Calculated properties

the RPA on formation and cohesion (on r2SCAN's orbitals) gives NiAuBi2 (P-3m1, No. 164) an ACFDT-RPA formation energy of -0.03 eV per atom and an E_coh (RPA) of 3.18 eV per atom. r2SCAN+D4 predicts that ScGeTe4 (Cmc2_1, No. 36) has a theoretical density of 5.78 g/cm³, a formation energy ΔEcp relative to the most competing phases of 55 meV/atom and an electronic density of states at the Fermi level N(EF) of 0.29 per eV per atom. r²SCAN gives UFeRh2 (P4/mmm, No. 123) a magnetization M of 0.4 μB/atom. r2SCAN+rVV10 gives SnTaSe2 (P-6m2, No. 187) a volume per atom of 23 Å^3/atom. r²SCAN predicts that Gd2InGe2 (P4/mbm, No. 127) has a shear elastic modulus of 38 GPa and a Young's modulus of elasticity of 96 GPa. r2SCAN+rVV10 gives InSbTe3 (R3m, No. 160) a volume per atom of 32 Å^3/atom. G₀W₀@r2SCAN gives ZnIn2GeN4 (Pc, No. 7) a calculated QP gap at the G0W0 level of 1.62 eV. HSE gives Cu2HgSnTe2Se2 (C2, No. 5) a calculated direct gap Eg^dir of 0.33 eV and a calculated band gap including spin-orbit coupling of 0.20 eV. r²SCAN predicts that chalcopyrite zinc germanium phosphide (I-42d, No. 122) has a hydrogenic donor binding energy of 37.9 meV, an orbit radius of a donor electron in the hydrogenic model of 15.4 Å and an effective static dielectric constant seen by a point charge of 12.2. r²SCAN predicts that Sc3TiN4 (Cmmm) has a formation energy per atom of -2.1 eV per atom. r²SCAN predicts that Li2CuGa2 (R-3m) has a formation energy per atom of -0.3 eV per atom. r²SCAN gives the Sc3MgAl(010) surface (Cmcm, No. 63) (remark: on (010), next to Sc) a r2SCAN CH4* dissociation barrier of 0.75 eV, a r2SCAN activation energy for CH4 dissociation from the gas phase of 0.627 eV and an ETS(CH4 dissociation, r²SCAN) of 0.63 eV.